Simulation summary

## Si_Hf + V_O complex at the (010)-plane 180° domain wall in Pca2₁ orthorhombic HfO₂, wall: tetragonal pattern retained and polar layers in register, charge: 0, defect positions: (0, 0, 0) and (0.25, -0.25, 0.25) in nonpolar parent cell, site: O (CN 3), wall area per complex: 53 Å²
HSE06 on r2SCAN+rVV10 geometries results
remark: not checked against measurements; the defect partly reverses its neighbours; the wall slides freely from some places
E_bind (defect–wall, positive when attractive): 0.760 eV